First-principles data

formula, system, functional, remark, result
"wz-AlN with Y on 16.7% of all cation sites, added plane by plane to adjacent (0001) layers", "stress-free, Al40Y8N48 cell, single domain", HSE, the same calculation in r2SCAN+rVV10 missed its lab check, "piezoelectric strain constant d33 6.4 pm/V; piezoelectric strain constant d31 -2.7 pm/V; piezoelectric strain constant d15 -10.9 pm/V; effective thin-film piezoelectric constant d33,f, clamped in plane, along c 4.33 pm/V"
"La/F co-substituted polar orthorhombic ZrO2, La at 6.25% of the cation sublattice and F at 3.12% of the anion sublattice", "stress-free, one quasi-random Zr30La2O62F2 cell, single domain, axis 1 the long one and 3 along the polarization as counted from fluorite", r2SCAN+rVV10, not checked against measurements, "piezoelectric strain constant d33 -3.0 pm/V; piezoelectric strain constant d31 -3.3 pm/V; piezoelectric strain constant d32 -2.2 pm/V; piezoelectric strain constant d15 -3.3 pm/V; piezoelectric strain constant d24 9.8 pm/V; effective thin-film piezoelectric constant d33,f, clamped in plane, along c -4.80 pm/V"
aluminum-doped wurtzite Ga0.75Sc0.25N (25% of cation sites), "stress-free, one quasi-random Ga24Sc12Al12N48 cell, single domain", DFT-LDA, the same calculation in r2SCAN+rVV10 missed its lab check, "piezoelectric strain constant d33 11.8 pm/V; piezoelectric strain constant d31 -4.6 pm/V; piezoelectric strain constant d15 -3.5 pm/V; effective thin-film piezoelectric constant d33,f, clamped in plane, along c 7.22 pm/V"
"polar orthorhombic (Pca21) HfO2 with La on 6.25% of the cation sites, compensating vacancies on 1.56% of the O sites and uncompensated vacancies on 1.56% of the O sites", "stress-free, one quasi-random Hf30La2O62 cell, single domain, axis 1 the long one and 3 along the polarization as counted from fluorite", r2SCAN+rVV10, not checked against measurements, "piezoelectric strain constant d33 -2.6 pm/V; piezoelectric strain constant d31 -2.7 pm/V; piezoelectric strain constant d32 -2.3 pm/V; piezoelectric strain constant d15 -3.2 pm/V; piezoelectric strain constant d24 6.0 pm/V; effective thin-film piezoelectric constant d33,f, clamped in plane, along c -4.21 pm/V"